Calculated properties

According to Boltzmann transport in two models of scattering (r2SCAN's bands fitted to HSE06's, with spin-orbit coupling), hexagonal GeSb2Te4 (temperature: 600, bands: hse06, doping: 19) has a dual-sign Seebeck coefficient at 600 K of -41 uV/K.